{"formula": "(0001)-oriented 4H-Ge surface", "case": "6.7 Å film with H-terminated surfaces", "xc": "DFT-PBE", "calculated direct gap E_g,dir [eV]": 0.595}
{"formula": "monoclinic HfO2", "sg": "P21/c", "case": "Nb substituting for Hf, 12.5% Nb", "xc": "DFT-PBE", "a-axis length [Å]": 5.132, "b-axis length [Å]": 5.176, "c-axis lattice parameter [Å]": 5.331, "average of the 7 shortest interatomic distances from the doping site [Å]": 2.138, "ΔV_atom/V_atom [%]": -0.440}
{"formula": "Zn₄SnGeSi₂N₈", "sg": "P1, no. 1", "xc": "DFT-PBE", "remark": "doubtful", "m_h* (harmonic average over directions) [m0]": 1.032}
{"formula": "(010)-oriented HfTiN₂ surface", "sg": "C2/m, no. 12", "case": "film 4.6 angstroms in thickness", "xc": "DFT-PBEsol", "vacuum work function [eV]": 3.42}